LC-ωPBE gives the point defect Si_{As} in Sr2Cs2PAs in P4mm (25% Si-doped) (remark: doubtful: differences from other cells or methods may come from unequal k-meshes, smearings or other settings) a maximum local spin moment of 0.483 μB.